## ZrSiC2 in R3m, (11-20) surface, 9.9 Å film
DFT-HSE06 results
theoretical bandgap: 1.46 eV